Ag substituting for Zn (site 3 of 3) in Ca2Zn4AlGe3 (P-4m2) (1 in 16) was studied in HSE06, where its density of states within about 0.4 eV of the Fermi energy equals 0.159 states/eV per atom.
Within OFR2, a neutral Cu interstitial in UO2 (Fm-3m) (24-atom cell) is found to have a total magnetic moment per cell of 15 μB and a max. atomic spin moment ms of 1.917 μB.
Within r²SCAN, a thin (001)-oriented layer of FeCoNi (approximately 11 Å thick, indexed in the unit cell of the ordered structure) is found to have a density of states within about 0.2 eV of the Fermi energy of 0.798 states/eV per atom, a spin polarization near the Fermi level of -60.31 % and a max. atomic spin moment ms of 3.128 μB.
The (100) surface of Y2Sc2Ge2N (I4/mmm) (10.6 Å film) was studied in PBEsol, where its E_surf equals 1.55 J/m2.
N substituting for Se (site 2 of 4) in Zn2SSe (Pm) (1 in 8) was studied in LDA (remark: doubtful: it includes the strain energy of another functional's geometry), where its energy of substitution equals 2.29 eV.
A Sb atom occupying an As lattice site (site 1 of 2) in orthorhombic Ga2Al2PAs3 (Pmm2, #25) (substitution level 1/12) was studied in r²SCAN, where its a equals 3.996 Å, its b equals 7.994 Å, its cell parameter along the c axis equals 5.647 Å, its average of the 4 shortest interatomic distances from the doping site equals 2.594 Å and its relative variation of the volume per atom equals 1.604 %.
A neutral vacant Cu site in hexagonal NbPtCu (P-6m2, #187) (36-atom host supercell, chemical potentials taken from the elemental phases) was studied in r2SCAN+SOC (remark: doubtful), where its formation energy equals 1.26 eV.
A neutral Se vacancy (site 2 of 3) in a sheet of In4S2Se3Te (20-atom cell, from the pure elements) was studied in PBEsol+D3(BJ) (remark: doubtful: it includes the strain energy of another functional's geometry), where its formation energy equals 1.51 eV.